Simulation summary

At the AM05 level, zinc-blende GeSi (F-43m) (+3.38% shear strain between [110] and [001]) shows a total energy per atom referenced to zero strain of 5.445 meV per atom and a shearing stress of 2.333 GPa.

At the r2SCAN meta-GGA level, Ti3Pd3GeSi2 (P-62m) (-1.2% biaxial strain in the (0001) plane) shows a calculated band gap of 0.00 eV.